## SmPuN2Br [P21/m]
DFT-r2SCAN results
remark: 4f levels left out
ΔH_f (incl. SOC): -1.783 eV/atom

## PaHoSi₂O₈ [I4̄m2, tetragonal]
DFT-r2SCAN results
remark: 4f levels left out
ΔH_f (incl. SOC): -3.545 eV/atom

## BiInAg₄ [F4̄3m, cubic]
DFT-r2SCAN results
ΔH_f (incl. SOC): 0.068 eV/atom

## Laves phase Bi₂Rb
r2SCAN+rVV10 results
ΔH_f (incl. SOC): -0.408 eV/atom

## IrPtBa₂O₆ [C2/m, monoclinic]
DFT-r2SCAN results
ΔH_f (incl. SOC): -1.741 eV/atom

## PaHoS₄ [P2/m, monoclinic]
r2SCAN+rVV10 results
remark: 4f levels left out
ΔH_f (incl. SOC): -2.005 eV/atom

## PaFe₂DyO₈ [I4̄m2, tetragonal]
r2SCAN+U results
remark: 4f levels left out
ΔH_f (incl. SOC): -2.591 eV/atom

## NpPmO₄ [P4/mbm, tetragonal]
DFT-r2SCAN results
remark: 4f levels left out
ΔH_f (incl. SOC): -3.608 eV/atom

## NpPrK₂O₆ [Fm3̄m, cubic]
DFT-r2SCAN results
remark: 4f levels left out
ΔH_f (incl. SOC): -2.825 eV/atom

## UPr₂S₅ [Pnma, orthorhombic]
DFT-r2SCAN results
remark: 4f levels left out
ΔH_f (incl. SOC): -2.215 eV/atom

## NpTm₂Rb₂S₆ [C2/m, monoclinic]
r2SCAN+rVV10 results
remark: 4f levels left out
ΔH_f (incl. SOC): -2.087 eV/atom

## Ca3Dy2UN6 [C2/m]
DFT-r2SCAN results
remark: 4f levels left out
ΔH_f (incl. SOC): -1.704 eV/atom

## PaPrBa₂S₆ [P2₁/c, monoclinic]
r2SCAN+rVV10 results
remark: 4f levels left out
ΔH_f (incl. SOC): -2.285 eV/atom

## Cs2Nd2US6 [C2/m]
r2SCAN+rVV10 results
remark: 4f levels left out
ΔH_f (incl. SOC): -2.040 eV/atom

## Au₂NpCsSb₂ [P3̄m1, trigonal]
r2SCAN+rVV10 results
ΔH_f (incl. SOC): -0.644 eV/atom
DOS at E_F with SOC: 0.14 per eV per atom

## NpNdCs₂O₆ [Fm3̄m, cubic]
DFT-r2SCAN results
remark: 4f levels left out
ΔH_f (incl. SOC): -2.803 eV/atom